compound & symmetry & theory & remark & result \\
\hline
MnPt9Sb2 & P4/mmm & r²SCAN & - & magnitude of C$_{Q}$(Sb) 27.5 MHz; maximum antimony nuclear quadrupole resonance (NQR) frequency 8.26 MHz \\
Dy$_{2}$Fe$_{17}$C$_{3}$ & R$\bar{3}$m & r²SCAN & - & local magnetic moment on Dy excluding 4f moments -0.11 Bohr magnetons; local magnetic moment on C excluding 4f moments -0.14 Bohr magnetons \\
Cs$_{4}$Fe$_{2}$S$_{5}$ & P$\bar{1}$ & r²SCAN+rVV10 & - & Cs 5p electron count per atom (filled states) 6.0; barycentre of the filled part of the Cs 5p band referenced to the valence band edge E$_{v}$ -8.28 eV; Fe 3d electron count per atom (filled states) 6.2; barycentre of the filled part of the Fe 3d band referenced to the valence band edge E$_{v}$ -3.67 eV; S 3p electron count per atom (filled states) 5.1; barycentre of the filled part of the S 3p band referenced to the valence band edge E$_{v}$ -2.00 eV \\
ScPt$_{4}$In$_{3}$ & I4/mmm & r²SCAN & - & ε$_{2}$ at 0.5 eV excluding the intraband (Drude) term 58; ε$_{2}$ at 0.75 eV excluding the intraband (Drude) term 81; ε$_{2}$ at 1 eV excluding the intraband (Drude) term 54; ε$_{2}$ at 1.25 eV excluding the intraband (Drude) term 35; ε$_{2}$ at 1.5 eV excluding the intraband (Drude) term 24; ε$_{2}$ at 2 eV excluding the intraband (Drude) term 11 \\
Fr2PmAgBr6 & Fm-3m & HSE & 4f levels left out & calculated energy band gap 4.53 eV \\
La$_{3}$RhAl & C2/m & r²SCAN & - & electronic DOS at the Fermi energy 0.77 per eV per atom \\
CaLaPdSi$_{2}$ & C2/m & r²SCAN & - & ε$_{1}$ at 633 nm 2.2; ε″(633 nm) 13 \\
SrPd$_{4}$Cu$_{2}$Ga & R$\bar{3}$m & r²SCAN & - & formation energy from the elements -0.40 eV/atom \\
NbCuP$_{2}$ & Pnma & r²SCAN & - & formation energy from the elements -0.54 eV/atom \\
Sr$_{3}$Cu$_{4}$Ga$_{4}$ & I$\bar{4}$3m & r²SCAN & - & formation energy from the elements -0.30 eV/atom \\
Ti$_{2}$Fe$_{4}$Ga$_{3}$ & P$\bar{3}$m1 & r²SCAN & - & magnetic moment per atom 0.00 Bohr magnetons per atom \\
Y2NiAl6Si4 & R-3m & r²SCAN & - & ε$_{2}$ at 0.5 eV excluding the intraband (Drude) term 15; ε$_{2}$ at 0.75 eV excluding the intraband (Drude) term 22; ε$_{2}$ at 1 eV excluding the intraband (Drude) term 19; ε$_{2}$ at 1.25 eV excluding the intraband (Drude) term 17; ε$_{2}$ at 1.5 eV excluding the intraband (Drude) term 18; ε$_{2}$ at 2 eV excluding the intraband (Drude) term 23 \\
BaAl$_{4}$O$_{7}$ & Pnma & r²SCAN & - & Ba 5p electron count per atom (filled states) 5.9; barycentre of the filled part of the Ba 5p band referenced to the valence band edge E$_{v}$ -10.59 eV; Al 3p electron count per atom (filled states) 0.7; barycentre of the filled part of the Al 3p band referenced to the valence band edge E$_{v}$ -3.61 eV; O 2p electron count per atom (filled states) 5.3; barycentre of the filled part of the O 2p band referenced to the valence band edge E$_{v}$ -2.61 eV \\
Ag$_{3}$PuBr$_{7}$ & Cm & r²SCAN+U & - & nearest-neighbour Ag–Br distance 2.62 angstrom; nearest-neighbour Pu–Br distance 2.76 angstrom \\
NaBaNdGe$_{3}$O$_{9}$ & P2$_{1}$2$_{1}$2$_{1}$ & HSE & 4f levels left out & calculated energy band gap 5.41 eV \\
CoRhAs$_{2}$ & P2$_{1}$/m & r²SCAN & - & magnetic moment per atom 0.18 Bohr magnetons per atom \\
In$_{6}$Bi & R$\bar{3}$ & r²SCAN & - & lightness in the CIE L*a*b* color space 94; a* 0.00; yellowness (b*) 0.00; CIELAB chroma C* 1 \\
Y3Ir2Ge4 & C2/m & r²SCAN & - & Y 4d electron count per atom (filled states) 2.1; centroid of the occupied Y 4d PDOS (E$_{F}$ = 0) -2.85 eV; Ir 5d electron count per atom (filled states) 8.1; centroid of the occupied Ir 5d PDOS (E$_{F}$ = 0) -2.77 eV; Ge 4s electron count per atom (filled states) 1.4; centroid of the occupied Ge 4s PDOS (E$_{F}$ = 0) -9.12 eV \\
YIr$_{6}$Ge$_{3}$Si & P$\bar{6}$m2 & r²SCAN & metallic, and in good metals electrons carry most of the heat & ratio of bulk to shear moduli (K/G) 2.31; longitudinal sound velocity 5.10 km s⁻¹; transverse speed of sound 2.67 km s⁻¹; v$_{m}$ 2.99 km s⁻¹; Debye temperature θ$_{D}$ 358 K; minimum lattice thermal conductivity 0.94 W m-1 K-1 \\
Ca4MnFe3O10 & P21/c & r²SCAN+U & - & hole effective mass along [100] 4.4 m_0; b-axis hole mass m$_{h}$,b 4.7 m_0 \\
TiSn9O20 & C2/m & r²SCAN & - & stiffness matrix element C$_{44}$ 54.5 GPa; stiffness matrix element C$_{55}$ 127 GPa; stiffness matrix element C$_{66}$ 90.3 GPa; stiffness matrix element C$_{15}$ 22.2 GPa; stiffness matrix element C$_{25}$ 59.0 GPa; stiffness matrix element C$_{35}$ -15.0 GPa \\
YFe$_{4}$As$_{2}$ & P4$_{2}$/mnm & r²SCAN & - & avg. Bader vol. (Y) 15.0 Å³; avg. Bader vol. (Fe) 12.6 Å³; avg. Bader vol. (As) 20.5 Å³ \\
Mn$_{4}$SnH$_{2}$Si$_{4}$B$_{2}$O$_{18}$ & P$\bar{1}$ & r²SCAN+U & - & H 1s electron count per atom (filled states) 0.3; barycentre of the filled part of the H 1s band referenced to the valence band edge E$_{v}$ -7.91 eV; Si 3p electron count per atom (filled states) 0.9; barycentre of the filled part of the Si 3p band referenced to the valence band edge E$_{v}$ -5.49 eV; B 2p electron count per atom (filled states) 1.0; barycentre of the filled part of the B 2p band referenced to the valence band edge E$_{v}$ -6.63 eV \\
Li$_{4}$TiSe$_{4}$ & I$\bar{4}$2m & r²SCAN with spin–orbit coupling & - & magnitude of the valence-band spin splitting 40 meV; k-linear spin-splitting coefficient of the valence band 0.42 eV Å; spin splitting of the conduction band 0.00 meV \\